DFT results

* Cs$_2$TlLuF$_6$ [Fm$\bar{3}$m]: DFT (PBE) calculated E$_{gap}$ 4.87 eV